compound, space group, case, method, remark, result
AuLi2Ge, No. 216, -, PBEsol, -, lowest optical phonon frequency at Γ (imaginary shown as negative) 128.3 cm⁻¹
ordered ZnS0.6Se0.4, No. 160, P = 2 GPa, PBEsol, -, lowest optical phonon frequency at Γ (imaginary shown as negative) 39.04 cm⁻¹; ⟨ε_∞⟩ 6.544
W3V, No. 65, -, PET-OMat-S (machine-learned potential), -, lowest optical phonon frequency at Γ (imaginary shown as negative) 96.21 cm⁻¹
NbTaMgO6, No. 102, "biaxially strained by +2.25% in the (001) plane, cell otherwise fixed", PBEsol, -, lowest optical phonon frequency at Γ (imaginary shown as negative) -57.99 cm⁻¹; ⟨ε_∞⟩ 5.541; orientationally averaged refractive index in the long-wavelength limit 2.354; Δn (n_e − n_o) 0.097
MnLi2Cl4, No. 65, -, PET-OMat-S (machine-learned potential), -, lowest optical phonon frequency at Γ (imaginary shown as negative) 85.69 cm⁻¹
wurtzite GaP, No. 186, "biaxially strained by +4.5% in the (11-20) plane, cell otherwise fixed", PET-MAD-S 1.6 (machine-learned potential), -, lowest optical phonon frequency at Γ (imaginary shown as negative) 88.28 cm⁻¹
La2NP, No. 166, (0001) in-plane biaxial strain of -0.5%, PBE, -, lowest optical phonon frequency at Γ (imaginary shown as negative) -107.5 cm⁻¹
RuReV2, No. 225, -, PBEsol, -, lowest optical phonon frequency at Γ (imaginary shown as negative) 160.9 cm⁻¹
HfZrO4, P-4m2, -3% uniaxial strain along [001], PBEsol, -, lowest optical phonon frequency at Γ (imaginary shown as negative) 119.0 cm⁻¹; ⟨ε_∞⟩ 5.439
Gd2O2Te, I4/mmm, -, MACE-MPA-0+D3(BJ) (machine-learned potential), -, lowest optical phonon frequency at Γ (imaginary shown as negative) 59.61 cm⁻¹
WSeTe, -, sheet, optB88-vdW, -, lowest optical phonon frequency at Γ (imaginary shown as negative) 134.1 cm⁻¹
ordered AlP0.5Sb0.5, No. 156, "uniaxial strain ∥ [11-20]: -1.5%, transverse dimensions constant", PET-OMAD-S+D3(BJ) (machine-learned potential), -, lowest optical phonon frequency at Γ (imaginary shown as negative) 57.95 cm⁻¹
RbZn4As3, P4/mmm, +0.75% biaxial strain in the (001) plane, PBE, -, lowest optical phonon frequency at Γ (imaginary shown as negative) 28.37 cm⁻¹
InBSF4, No. 216, -, SevenNet-l3i5 (machine-learned potential), -, lowest optical phonon frequency at Γ (imaginary shown as negative) -100.0 cm⁻¹
Ti, P6/mmm, +0.8% biaxial strain in the (11-20) plane, LDA, -, lowest optical phonon frequency at Γ (imaginary shown as negative) 131.4 cm⁻¹
AlB2-type TaB2, P6/mmm, -, PBE, -, lowest optical phonon frequency at Γ (imaginary shown as negative) 401.2 cm⁻¹
TiCu, P-6m2, -, EAM (force field), doubtful: it relaxed to a cell whose proportions differ from the given one's by over 8%, lowest optical phonon frequency at Γ (imaginary shown as negative) 116.8 cm⁻¹
WNb, No. 65, uniaxially strained by +0.75% along [010], PET-OMat-S (machine-learned potential), -, lowest optical phonon frequency at Γ (imaginary shown as negative) 155.2 cm⁻¹
ordered Sc0.5In0.25Al0.25N, No. 166, uniaxially strained by +2% along [0001], PBEsol, -, lowest optical phonon frequency at Γ (imaginary shown as negative) 111.5 cm⁻¹; ⟨ε_∞⟩ 8.602; orientationally averaged refractive index in the long-wavelength limit 2.933
LiHS, No. 26, uniaxially strained by -3% along [010], PBEsol, doubtful, lowest optical phonon frequency at Γ (imaginary shown as negative) -28.65 cm⁻¹
WSe2, -, sheet, PET-MAD-S 1.6 (machine-learned potential), -, lowest optical phonon frequency at Γ (imaginary shown as negative) 158.7 cm⁻¹
Ni3Pd, No. 12, -, MEAM (force field), -, lowest optical phonon frequency at Γ (imaginary shown as negative) 132.1 cm⁻¹
ordered Ge0.1Si0.9, No. 160, -, MACE-MPA-0 (machine-learned potential), -, lowest optical phonon frequency at Γ (imaginary shown as negative) 69.16 cm⁻¹
Pb7S4Se3, R-3m, -, SevenNet-0 (machine-learned potential), -, lowest optical phonon frequency at Γ (imaginary shown as negative) 20.10 cm⁻¹
ordered Cd0.5Zn0.5Se0.5Te0.5, No. 25, (001) in-plane biaxial strain of +2%, PET-MAD-S 1.6 (machine-learned potential), -, lowest optical phonon frequency at Γ (imaginary shown as negative) 53.40 cm⁻¹
PtAuSi2, P21/m, -, SevenNet-l3i5 (machine-learned potential), -, lowest optical phonon frequency at Γ (imaginary shown as negative) 18.34 cm⁻¹
Co5Fe3, No. 25, -, PET-OMat-S (machine-learned potential), -, lowest optical phonon frequency at Γ (imaginary shown as negative) 142.6 cm⁻¹
HgTe, No. 154, (0001) in-plane biaxial strain of +1%, PET-OMat-S+D3(BJ) (machine-learned potential), -, lowest optical phonon frequency at Γ (imaginary shown as negative) 22.25 cm⁻¹
LuSc2LaO6, No. 146, -, MACE-MPA-0+D3(BJ) (machine-learned potential), -, lowest optical phonon frequency at Γ (imaginary shown as negative) 110.3 cm⁻¹
HgAs2O6, No. 162, (0001) in-plane biaxial strain of +1.5%, PET-OMat-S (machine-learned potential), -, lowest optical phonon frequency at Γ (imaginary shown as negative) 93.22 cm⁻¹
CuTe, -, "ultrathin sheet, +1.5% in-plane biaxial strain", PBE, -, lowest optical phonon frequency at Γ (imaginary shown as negative) 69.11 cm⁻¹
MoTe2, -, "ultrathin sheet, +1% in-plane biaxial strain", LDA, -, lowest optical phonon frequency at Γ (imaginary shown as negative) 119.4 cm⁻¹